Compound & Symmetry & System & Method & Remark & Average rate of phonon scattering by defects at 2 THz from bond-stiffness changes alone [ns⁻¹] & Average rate of phonon scattering by defects at 3 THz from bond-stiffness changes alone [ns⁻¹] & Average rate of phonon scattering by defects at 4 THz from bond-stiffness changes alone [ns⁻¹] & Average rate of phonon scattering by defects at 6 THz from bond-stiffness changes alone [ns⁻¹] & Average rate of phonon scattering by defects at 8 THz from bond-stiffness changes alone [ns⁻¹] & Average rate of phonon scattering by defects at 12 THz from bond-stiffness changes alone [ns⁻¹] \\
\hline
wurtzite AlN & P63mc & interstitial Fe, charge +2, no free-carrier scattering, 1e20 defects/cm³ & PBEsol (partly with r2SCAN force constants) + T-matrix and Boltzmann transport & the same calculation in r2SCAN missed its lab check on dopants that give free carriers; the defect's scattering is probably a little low & 0.25 & 1.2 & 3.7 & 48 & 99 & 110 \\